Simulation summary

Within PBE, the (010) surface plane of orthorhombic titanium monosilicide [Cmmm] (8.4 Å thick film) is found to have a density of electronic states g(E) within roughly 0.2 eV on either side of the Fermi level of 0.898 states/eV per atom.
monoclinic HZO [Pc] was studied in r2SCAN+D3(BJ)-ATM, where its ΔEf equals -3.79 eV per atom.
Within r2SCAN, beta-PdCu is found to have a mean Fermi speed of 4.333 10⁵ m/s.
The (112̄0) surface plane of hexagonal MoRu [P6̄m2] (9.6 Å thick film) was studied in revPBE (remark: doubtful: it includes the strain energy of another functional's geometry), where its surface formation energy equals 2.45 J/m^2.